Simulation summary

compound  space group  case  functional  remark  result  expt.
BeZnS2  Pmc21  -  DFT (r2SCAN)  -  ΔH_f -1.09 eV/atom  -
ZnInPS  R3m  -  PET-MAD-S 1.6 (machine-learned potential)  -  G_H 30.41 GPa; aggregate Young's modulus Y (VRH) 79.06 GPa; elastic stiffness c11 112.3 GPa; elastic stiffness c12 46.13 GPa; elastic stiffness c13 38.07 GPa; elastic stiffness c33 123.5 GPa  -
Zr2Ir3Ni3  Pmmm  -  DFT (LDA)  -  density of states within about 0.4 eV of the Fermi energy 0.826 states/eV per atom  -
L21 ScNi2Al(110) slab  -  t_film = 4.2 Å  DFT (PBEsol)  doubtful  density of states within about 0.2 eV of the Fermi energy 0.640 states/eV per atom  -
AuCuIn(001) slab  I4/mmm  t_film = 20.4 Å  hybrid DFT (HSE06)  doubtful  density of states within about 0.2 eV of the Fermi energy 0.286 states/eV per atom  -
Ti5Se4  I4/m  Cr_Ti (7-fold site), 1 in every 15 substituted  DFT (r2SCAN)  -  substitution energy 1.93 eV  -
L10 PdHg  -  Au_Pd, with 25% gold  DFT (LDA)  -  density of states within about 0.4 eV of the Fermi energy 0.332 states/eV per atom  -
HfZr2S3Se3  R3  -  DFT (LDA)  doubtful: it includes the strain energy of another functional's geometry  ΔH_f -1.59 eV/atom  -
Sc2N  -  (001) slab, roughly 7 Å in thickness, outermost Sc sites occupied by Al  DFT (PBEsol)  -  density of states within about 0.2 eV of the Fermi energy 0.368 states/eV per atom  -
AgTl2VCl6  -  (10-10) slab, thickness ≈ 12 Å, indices referred to the ordered cell  HISS  -  maximum atom-resolved spin moment 1.829 μB  -
LaPdCd  P-62m  -  hybrid DFT (HSE06)  -  density of states within about 0.2 eV of the Fermi energy 0.567 states/eV per atom  -
TaNbO5  Cm  -  HLE17  -  electron effective mass 0.85 m₀  -
In4GaTe5  Immm  (010) surface, 6.1 Å film  HSE12s  doubtful  density of states within about 0.2 eV of the Fermi energy 0.269 states/eV per atom  -
Na2ScSbSe3S  Pm  -  DFT (PBEsol)  -  average distance d_avg from Se to the 6 nearest atoms 2.877 angstrom; average distance d_avg from S to the 6 nearest atoms 2.817 angstrom  -
In2CuMnS4  I-42m  neutral S vacancy, 32-atom cell  r2SCAN+rVV10  -  density of states within about 0.4 eV of the Fermi energy 0.135 states/eV per atom; degree of spin polarisation around E_F 9.49 %; total spin magnetic moment of the cell 17.99 μB; maximum atom-resolved spin moment 4.308 μB  -
Ta2GaC MAX phase  P63/mmc  Bi_Ga, 1 in every 8 substituted  BEEF-vdW  -  density of states within about 0.4 eV of the Fermi energy 0.401 states/eV per atom  -
MgTl2CoF6  Fm-3m  Hg_Tl, 1 in every 6 substituted  PBEsol+DMFT  -  maximum long-time d-shell magnetic moment in the paramagnetic phase 2.937 μB; largest instantaneous d-shell magnetic moment 2.947 μB  -
Mo3CoNi2Si3(010) slab  Imm2  t_film = 6.1 Å  hybrid DFT (HSE06)  doubtful: it includes the strain energy of another functional's geometry  surface energy 1.99 J m-2  -
cadmoselite (CdSe)  -  Nb_Cd, with 12.5% niobium  hybrid DFT (HSE06)  doubtful: the moment doesn't fit the electron count, so bands are partly filled on this k-mesh  theoretical max. energy gap near E_F 1.042 eV; theoretical HOMO-LUMO gap 0.000 eV; total spin magnetic moment of the cell 2.75 μB; maximum atom-resolved spin moment 1.841 μB  undoped CdSe (P63mc): band gap = 1.7 eV (bulk)
Sc6NiZn5  Cmmm  neutral V_Sc (next to 1 Ni, 6 Sc and 7 Zn), periodic cell with 36 atoms  r2SCAN+rVV10  -  density of states within about 0.4 eV of the Fermi energy 0.686 states/eV per atom  -
MgTi2Sn  P4/mmm  -  DFT (r2SCAN)  -  density of states within about 0.4 eV of the Fermi energy 0.920 states/eV per atom  -
Ba3CaFe2O9  P-3m1  -  DFT (r2SCAN)  -  maximum atom-resolved spin moment 2.389 μB  -
DyVO4(110) slab  I41/amd  t_film = 7.6 Å  DFT (PBEsol)  doubtful: the run may have ended in a false, metastable or unconverged electronic or spin state  surface energy 0.72 J m-2  -
WMoCu2Al8  P312  neutral B interstitial, 36-atom cell  TM  -  density of states within about 0.4 eV of the Fermi energy 0.488 states/eV per atom  -
HfZrTa2Si2(100) slab  I4mm  t_film = 3.8 Å  r2SCAN+SOC  -  density of states within about 0.2 eV of the Fermi energy 1.236 states/eV per atom  -
HfTaSe3Te  P3m1  neutral Se vacancy (site 1 of 3), 24-atom cell  DFT (r2SCAN)  -  density of states within about 0.4 eV of the Fermi energy 0.492 states/eV per atom  -
GeSi8C  Cm  As_Ge, 1 in every 4 substituted  hybrid DFT (HSE06)  -  theoretical HOMO-LUMO gap 0.000 eV  -
K2CdSnS4(001) slab  I-42m  t_film = 10.1 Å  optB88-vdW  -  electron affinity (EA) 5.68 eV  -
α-MnO2(110) slab  -  t_film = 6.9 Å  DFT (PBEsol)  not the ground state  theoretical VBM–CBM gap 0.00 eV  bulk MnO2 (α, I4/m): band gap = 1.3 eV
InCu3O2(110) slab  Cmce  t_film = 11.4 Å  hybrid DFT (HSE06)  -  theoretical E_g (direct) 1.119 eV  -
CoPt3Cu3(11-20) slab  R3m  t_film = 4.0 Å  EAM (force field)  -  surface energy 2.25 J m-2  -
La2ScPt4Ga3  P-4m2  neutral Ga_Pt (site 2 of 3), vs. pure elements, 30 atoms/cell  BEEF-vdW  doubtful: it includes the strain energy of another functional's geometry  formation energy 0.93 eV  -